DFT results

[a mean-field microkinetic model on optB88-vdW//rev-vdW-DF2 (worse than guessing on published processes)] MoSi2 film grown by thermal ALD from sequential Mo(PF3)6 and SiH2I2 exposures, in that order, on Si-terminated tetragonal-phase MoSi2(112), doses: 10 Pa for 2 s then 100 Pa for 10 s, with 5 s purges (remark: this model missed its lab check; saturation is unsure, as dense layers rebuild the surface; no growth of MoSi2; that may be false, as this functional puts deposition too far uphill): net Mo growth per cycle (100 °C) = 0.00 atoms/nm², net Si growth per cycle (100 °C) = 0.00 atoms/nm², net Mo growth per cycle (300 °C) = 0.00 atoms/nm², net Si growth per cycle (300 °C) = 0.00 atoms/nm², net Mo growth per cycle (400 °C) = 0.00 atoms/nm², net Si growth per cycle (400 °C) = 0.00 atoms/nm²
[a mean-field microkinetic model on r2SCAN+rVV10//rev-vdW-DF2 (worse than guessing on published processes)] thermal ALD of Mo3Si on Si-terminated Mo3Si(110) from Mo((CH3)3CN)2(N(CH3)2)2, then SiH2I2, doses: 10 Pa for 2 s then 100 Pa for 10 s, with 5 s purges (remark: this model missed its lab check; growth from the precursor alone may be false; the model has no sink for the precursor's carbon, so any that stays limits growth; some by-products' volatility is assumed; saturation is unsure, as dense layers rebuild the surface; no growth of Mo3Si, with solid Si3N4 favoured; that may be false, as this functional puts deposition too far uphill; not yet steady): net Mo growth per cycle (100 °C) = 0.0095 atoms/nm², net Si growth per cycle (100 °C) = 0.019 atoms/nm², net Mo growth per cycle (300 °C) = 0.047 atoms/nm², net Si growth per cycle (300 °C) = 0.094 atoms/nm²
[a mean-field microkinetic model on rev-vdW-DF2 (worse than guessing on published processes)] thermal ALD of Mo on Mo(110) from Mo(C6H6)(CO)3, then HCOOH, doses: 10 Pa for 2 s then 100 Pa for 10 s, with 5 s purges (remark: this model missed its lab check; the model has no sink for the precursor's carbon, so any that stays limits growth; saturation is unsure, as dense layers rebuild the surface; self-limited growth, with solid MoO2 favoured): net Mo growth per cycle (300 °C) = 2.4 atoms/nm²